Ba2AuO3Br (Cmcm) by r2SCAN → mean atomic volume 23.0 Å^3/atom
Be2B2O5 (C2/c, No. 15) by r2SCAN → mean atomic volume 9.4 Å^3/atom
ZnBeO2 (P41212) by PBE → mean atomic volume 9.6 Å^3/atom
ZnTiN2 (I41/amd) by r2SCAN → mean atomic volume 9.8 Å^3/atom
NiLiO2 (I41/amd, No. 141) by r²SCAN+U → mean atomic volume 8.3 Å^3/atom
CrPdKF6 (F-43m, No. 216) by HSE06 → mean atomic volume 15.1 Å^3/atom
Zn3Be4Cu7 (P4/mmm, No. 123) by r2SCAN → mean atomic volume 10.8 Å^3/atom
CuNi4As2 (Pnnm, No. 58), no spin by r2SCAN → mean atomic volume 12.7 Å^3/atom